When PbCsBrCl₂ perovskite (space group P4/mmm) (biaxially strained by -1% in the (100) plane) is calculated with DFT (PBEsol), the hole effective mass m_h* harmonically averaged over directions is 0.143 mₑ, the strain energy per atom is 1.772 meV atom⁻¹ and the mean in-plane normal stress in the tension-positive convention is -0.655 GPa.